Simulation summary

According to r²SCAN+rVV10, K2Cu2ThS4 [C2/m, #12] has a total magnetic moment per atom of 0.00 μB per atom.